Computed values

Within r²SCAN+U+rVV10, hexagonal rubidium manganese trichloride (space group P6₃/mmc, #194) is found to have an energy of formation of -1.93 eV per atom. When it is measured, the formation enthalpy is -1.949 eV/atom (hexagonal, hexagonal BaTiO3 type, 298 K, solution calorimetry).
KFeTi2O6 (space group C2/c) was studied in r²SCAN+U, where its energy of formation equals -2.67 eV per atom.
Within r²SCAN, orthorhombic Ge1 Hf4 N2 (space group Cmcm, #63) is found to have an energy of formation of -1.33 eV per atom.
Within r²SCAN, tetragonal Au1 Cu1 Ga2 S4 (space group I-4, #82) is found to have an energy of formation of -0.57 eV per atom.
monoclinic F8 Hg2 V1 (space group C2/m, #12) was studied in r²SCAN+U, where its energy of formation equals -2.26 eV per atom.
Within r²SCAN, Ba2AuZn3In4 (space group P-4m2) is found to have an energy of formation of -0.45 eV per atom.
Within r²SCAN, monoclinic Al2 Ga3 V4 (space group C2/m, #12) is found to have an energy of formation of -0.25 eV per atom.
Within r²SCAN, monoclinic As2 Ir1 Rh1 Zr2 (space group Pm, #6) is found to have an energy of formation of -1.11 eV per atom.
Within r²SCAN+rVV10, trigonal As1 Ga1 S1 Si1 (space group P3m1, #156) is found to have an energy of formation of -0.42 eV per atom.
Y2MnPdO6 (space group P21/c) was studied in r²SCAN+U, where its energy of formation equals -2.64 eV per atom.
Within r²SCAN, Sc2NiPdC (space group P4/mmm) is found to have an energy of formation of -0.62 eV per atom.
Within r²SCAN, Nb5W3 (space group P4/mmm) is found to have an energy of formation of -0.03 eV per atom.
Within r²SCAN+rVV10, orthorhombic Eu2 Na1 Se3 (space group Immm, #71) is found to have an energy of formation of -2.01 eV per atom.
rhombohedral Ba2 I6 K1 Na1 (space group R3, #146) was studied in r²SCAN+rVV10, where its energy of formation equals -1.81 eV per atom.
triclinic Cl14 Fe3 Tl6 (space group P1, #1) was studied in r²SCAN+U+rVV10, where its energy of formation equals -1.14 eV per atom.
Within r²SCAN, rhombohedral Cd1 Li2 P2 Zn1 (space group R3m, #160) is found to have an energy of formation of -0.60 eV per atom.